Compound, Space group, System, Method, Remark, Result
clean Si(001)-(2×1) surface, -, "reaction SiH2(g) → SiH2* (addition to dangling bonds; the Si atom bridges the two sites) at neighbouring atoms of two dimers in one row (bare Si and bare Si), 2.36 nm² supercell", r²SCAN+rVV10, "a state with two lone dangling bonds may have a lower, spin-polarized form; a structure isn't fully relaxed", "zero-point vibrational contribution to the energy of reaction, with the separated reactants as the zero of energy and the product as the final state 0.17 eV"
α-cristobalite SiO₂(101) surface with 4.9 single silanol groups per nm², -, "N atom (in C4H14HfN3; bonded to 2 H and Hf; accepting an H bond from O) of the adsorbed product of the step O-Hf(C5H5)(NMe2)2* + NH3 → O-Hf(NH2)(NMe2)2* + CpH (earlier: HfCp(NMe2)3 binds at O-H and loses NMe2 as HNMe2), surface coverage 0.61 nm⁻²", r²SCAN ΔSCF on r²SCAN+rVV10 geometries, not checked against measurements; the product may have lower forms, "N 1s chemical shift referenced to the nitrogen atom bonded to 3 H in the free NH₃ molecule -2.10 eV; N 1s initial-state shift vs. N bound to 3 H in NH₃(g) 0.13 eV; N 1s BE shift due to final-state effects, referenced to N with 3 bonded H neighbors in NH₃ vapor -2.23 eV"
free-standing 1T-PtS₂ monolayer with F at the S site, -, -, r²SCAN+rVV10 + spin-orbit coupling, such values missed their lab check, (+/0) donor level above the valence band 0.81 eV; (+/0) donor level below the conduction band 1.21 eV; ε(+1/0) vs. vacuum -5.79 eV; (0/-) acceptor level above the valence band 1.92 eV; (0/-) acceptor level below the conduction band 0.10 eV; ε(0/-1) vs. vacuum -4.68 eV
Pt, Fm-3m, "sheared along [-1-12] on (111), cell otherwise free to relax", RPBE, the same calculation in r2SCAN missed its lab check; sensitive to the electronic smearing; in r2SCAN an instability sets in before the peak, ideal shear strength (ISS) taken as the first peak in true stress 4.35 GPa
"SiMe3Cl adsorbed on bare cubic TaN(100), distorted", -, "coverage 0.65 per nm², reacted: split into SiC3H9 (on Ta) and Cl (on Ta), 1 Si-Cl bond opened", r²SCAN+rVV10, "this method missed its lab check; the thin slab distorts; the surface is metastable, as it has a lower form; other products may be lower", reactive adsorption energy from the gas (negative if exothermic) -2.17 eV
bare W(110) surface, -, "Cl atom (bonded to 3 W of the surface) of reacted SiHCl3 (split into Cl2HSi (on W) and Cl (on W)), surface coverage 0.88 nm⁻²", PBEsol ΔSCF on r²SCAN+rVV10 geometries, "its lab check passed, but had no case like this; other products may be lower", BE(Cl 2p3/2) relative to the Fermi edge with single-line experimental calibration 199.69 eV
cubic Y₂O₃, -, "Ge dopant on an Y site, Wyckoff 8a site, 6-fold coordinated by O, mean neighbour distance 2.28 Å", HSE06, -, "r_min(Ge–O), charge state q = +1 1.98 Å; distance of the Ge atom from the lattice site, charge +1 0.00 Å; r_min(Ge–O), charge state q = -1 1.96 Å; distance of the Ge atom from the lattice site, charge -1 0.36 Å"
amorphous phase of Si₂N₂O, -, "one H2O molecule, transition state, bottleneck of one cell, ring atoms: 7 Si, 6 N and 1 O, center to nearest atom of unperturbed glass: 0.96 Å, shortest contact: 1.38 Å for H–O", r²SCAN+rVV10, "a learned potential made the glass; for the intact gas, which may also react with the glass", net Bader charge on the molecule -0.09 e; longest intramolecular bond length 1.017 Å; maximum atomic displacement of the glass 1.27 Å; glass strain energy 3.13 eV
SiI4 adsorbed on bare α-Al2O3(0001), -, "coverage 0.73 per nm², intact", r²SCAN+rVV10, "not checked against measurements; at best metastable, as a reacted form is lower in r2SCAN+rVV10", "energy of adsorption, negative when adsorption is favorable -1.06 eV"
reaction RuCp2* → Ru(cyclo[CCHCHCHCH])(Cp)* + H* on Ru(0001) precovered with 10.1 O per nm², -, supercell area of 1.59 nm², r²SCAN+rVV10//rev-vdW-DF2, "the same calculation in rev-vdW-DF2 missed its lab check on clean surfaces' barriers; the barrier may be too low, as DFT didn't follow the whole path; any barrier to entering the layer is left out; the top lies below the separated reactants or products", transition-state energy relative to the gas-phase reactant -1.00 eV
solid MgCl₂, R-3m, etch reaction MgCl2(s) + NH3(g) → MgCl2(NH3)(g), RPBE//r²SCAN+rVV10, only r2SCAN+rVV10 has a lab check's verdict, overall reaction energy per atom removed 0.48 eV
the reaction Al(acac)(CH3)2* → Al(acac)(CH3)* + CH3* on Rh(111), -, acac: acetylacetonate, r²SCAN+rVV10//rev-vdW-DF2, the same calculation in rev-vdW-DF2 missed its lab check; a bond is so stretched that an adsorbate may be little more than its pieces; the slab's lower magnetic state isn't used, "intrinsic activation energy of the surface step, from the adsorbed reactant 0.01 eV"
neutral Mn atom interacting with a neutral Hg atom in vacuum, -, "projectile: Mn, target: Hg at rest, energy: lab frame, scattering: classical, potential: repulsive part, state: lowest found", scalar-relativistic r²SCAN, not checked against measurements, nuclear stopping cross section per target atom at a projectile energy of 127 eV 201 eV Å²; nuclear stopping cross section per target atom at a projectile energy of 382 eV 371 eV Å²; nuclear stopping cross section per target atom at a projectile energy of 1274 eV 693 eV Å²; nuclear stopping cross section per target atom at a projectile energy of 3822 eV 1150 eV Å²
SiHCl₃ adsorbate on a bare β-Ga₂O₃(010) slab, -, molecularly adsorbed at 0.73 per nm², r²SCAN+rVV10, "the surface is metastable, as it has a lower form; at best metastable, as a reacted form is lower in r2SCAN+rVV10", deformation energy of the surface 1.38 eV; E(adsorbate in adsorbed geometry) − E(relaxed free adsorbate) 2.95 eV; ΔE_int of the deformed adsorbate and slab -6.37 eV; non-local dispersion part of the adsorption energy -0.46 eV; change in vibrational zero-point energy (ZPE) due to adsorption 0.05 eV; highest harmonic vibrational frequency of the adsorbate 1638 cm^-1
added In atom in a-Si₃N₄, -, "lowest-energy site per supercell, averaged over supercells", HSE06 on r²SCAN geometries, not checked against measurements; a learned potential made the glass; the guest binds to a flaw of the glass in some cells, (3+/+) transition level above the valence band 1.05 eV
"amorphous Si3N4 with 4.3 NH2 and 4.3 NH per nm², carrying the product of Mo(PhEt)2 → Mo(PhEt)* + PhEt", -, "reaction Mo(PhEt)* + H2 → Mo(H2)* + PhEt (with further changes of bonds, with the co-reactant's H-H bond parted), 1.16 nm² slab cell, gas phase at 10 Pa", transition-state theory on HSE06-D3(BJ)//r²SCAN+rVV10, not checked against measurements; a lower path may exist; its edge-sharing tetrahedra may be unusually reactive; one patch of a glass that a learned potential made; other bonds change too; the precursor's own reaction is doubtful; the saddle covers only part of the step; the slab has a lower form, "log₁₀ of the net reaction rate per surface site (s⁻¹) at 150 °C, side reactions ignored -15.5; log₁₀ of the net reaction rate per surface site (s⁻¹) at 250 °C, side reactions ignored -11.9; log₁₀ of the net reaction rate per surface site (s⁻¹) at 350 °C, side reactions ignored -9.4; log₁₀ of the net reaction rate per surface site (s⁻¹) at 450 °C, side reactions ignored -7.6"
"4H-SiC(0001), with one H on each top Si atom", -, "removal of one surface atom as SiH(g), 0.98 nm² supercell", HSE06//r²SCAN+rVV10, not checked against measurements; an upper bound; on the hexagonally stacked one of this polytype's two terraces, "removal energy at the easiest site found, with any ligands taken from the surface 9.99 eV"
I1 La1, P6₃/mmc, relaxed using the r2SCAN functional, PBEsol + Boltzmann transport with a constant mean free path, "the same calculation in r2SCAN missed its lab check; the structure isn't fully relaxed; without dispersion, so weakly bound layers or chains may lie too far apart; so anisotropic that a polycrystal's value can lie far from the mean", apparent carrier density 1/(e·abs(⟨R_H⟩)) at 295 K 1.33 ×10²² cm⁻³; μ_H/λ at 295 K (mean free path λ in nm) 1.50 cm²/Vs
zinc-blende GeSi, F-43m, "N dopant on a Ge site, ordered structural model, charge-neutral, 1 unpaired e⁻, nitrogen displaced from the site on relaxation", r²SCAN, -, off-centre shift of nitrogen relative to the lattice site 0.63 Å
"B4-type AlN with 25% of its cation sites occupied by In, columnar dopant ordering along the c axis", -, "Al₃₆In₁₂N₄₈ supercell, cell shape and volume relaxed to zero stress", HSE06, this method missed its lab check, theoretical bandgap energy (counting any defect levels) 3.6 eV
[Cu(C₂H₂N₃)(H₂O)₅]+ in aqueous media, -, "octahedral, doublet, ligand bound by 1 ring N; ligand, in any protonation state: 1,2,4-triazole", ωB97M-V/SMD//B3LYP-D4 with 12 explicit outer waters, -, combined IAO charge of all outer-sphere H2O molecules 0.26 e
tetragonal (P42/nmc) ZrO2 with Sc on 6.25% of the cation sites and Nb on 6.25% of the cation sites, -, "stress-free, one quasi-random Zr28Sc2Nb2O64 cell", r²SCAN+rVV10, not checked against measurements, theoretical bandgap energy (counting any defect levels) 3.8 eV
AlN(0001) surface with three F atoms per four surface Al atoms, -, surface Al atom (bonded to 3 N and 2 F; 1.7 Å below the surface's top heavy atom; one of 3 alike), r²SCAN+rVV10, the slab has an unscreened polarization field, shortest Al–N bond length 1.87 Å; max. Al-N bond distance 1.95 Å; shortest Al–F bond length 2.10 Å; max. Al-F bond distance 2.13 Å
the gas-phase dissociative ionization e⁻ + Mo(C4H6)(CO) → Mo(C4H6) + CO⁺ + 2 e⁻, -, ligand: butadiene, PBE0-D3(BJ)//ωB97X-D3(BJ), not checked against measurements; a ground state's spin is unsure, 0 K thermochemical threshold energy 16.22 eV